Simulation summary

| formula | symmetry | system | functional | volume per atom [A^3/atom] |
|---|---|---|---|---|
| Ga₅Al₃Se₇S | No. 156 | 1 GPa | MACE-MPA-0+D3(BJ) (machine-learned potential) | 24 |
| CaGa₂Te₄ | No. 66 | - | PET-OMat-S (machine-learned potential) | 32 |